Computed values

Compound & Space group & Method & Formation energy [eV per atom] \\
\hline
LaCu2CmO4 & P-3m1 & DFT (r2SCAN) & -2.41 \\
Na3MnPu2Se6 & C2/m & r2SCAN+rVV10 & -1.50 \\
CaCuAg & P21/c & DFT (r2SCAN) & -0.18 \\
Ta3Te2S4 & P3m1 & r2SCAN+rVV10 & -0.88 \\
BaCdP & C2/m & r2SCAN+rVV10 & -0.88 \\
ordered Mg0.25Zn0.75Al3 & P4/mmm & DFT (r2SCAN) & 0.04 \\
AgRh5Se8 & F-43m & DFT (r2SCAN) & -0.43 \\
TlUCl6 & C2/m & r2SCAN+rVV10 & -1.84 \\
La2Cu5Ga3 & Ibam & DFT (r2SCAN) & -0.37 \\
C10H8CoN2O6V2 & P-1 & r2SCAN+rVV10 & -0.69 \\
Tl4PoBr2 & I-42d & r2SCAN+rVV10 & -0.63 \\
Ca2GaRhO6 & P21/c & DFT (r2SCAN) & -2.12 \\
La2Y2Pt3 & I213 & DFT (r2SCAN) & -1.13 \\
Cm2WN4 & Fddd & DFT (r2SCAN) & -1.29 \\
La2NiRh3As4 & P-4m2 & DFT (r2SCAN) & -1.00 \\
SrBeF4 & P21/c & DFT (r2SCAN) & -3.92 \\
La2Mn2Si2C & C2/m & DFT (r2SCAN) & -0.54 \\
LaPSe & Pnma & r2SCAN+rVV10 & -1.80 \\
La6In2CN & Fm-3m & DFT (r2SCAN) & -0.75 \\
La4N2SeS2 & C2/m & r2SCAN+rVV10 & -2.12 \\
Ni6ZnAl & P4/mmm & DFT (r2SCAN) & -0.26 \\
Ca2PdAuAl4 & Amm2 & DFT (r2SCAN) & -0.66 \\
La5Zn2Si & I4/mcm & DFT (r2SCAN) & -0.36 \\
Na2NiRhF8 & Cmmm & r2SCAN+U & -2.31 \\
SrSn2 & Fd-3m & DFT (r2SCAN) & -0.46 \\
YbGa4 & C2/m & DFT (r2SCAN) & -0.43 \\
Rb2La2USe6 & C2/m & r2SCAN+rVV10 & -1.91 \\
Rb2KWS4 & I-4 & r2SCAN+rVV10 & -1.08 \\
V3Mn8In & P3m1 & DFT (r2SCAN) & 0.06 \\
TiMn2Pt8 & C2/m & DFT (r2SCAN) & -0.62 \\
Y8Ge3AsTe4 & R-3m & r2SCAN+rVV10 & -1.53 \\
Co3Sb5As & P2/m & DFT (r2SCAN) & -0.09 \\